First-principles data

Within rev-vdW-DF2, NbW₂ReS₈ [Pmm2] (uniaxial strain ε = +0.8% along [001]) is found to have a distance from Re to its farthest first-shell neighbor of 2.404 angstrom and a mean transverse normal strain of -0.160 %.

Within DFT-PBE, ReAl₆ [Cmcm] (uniaxial strain ε = +2.4% along [100]) is found to have a distance from Re to its farthest first-shell neighbor of 2.725 angstrom.